- HfZr3O8 [I-42m], electrons: r2SCAN + SOC thermopower at 900 K for a doping level of 1e+18 cm⁻³ -698 uV/K, thermopower at 900 K for a doping level of 1e+19 cm⁻³ -501 uV/K, thermopower at 900 K for a doping level of 1e+20 cm⁻³ -311 uV/K, thermopower at 900 K for a doping level of 1e+21 cm⁻³ -170 uV/K
- HoSF [P4/nmm], electrons: HSE06 thermopower at 900 K for a doping level of 1e+18 cm⁻³ -520 uV/K, thermopower at 900 K for a doping level of 1e+19 cm⁻³ -324 uV/K, thermopower at 900 K for a doping level of 1e+20 cm⁻³ -144 uV/K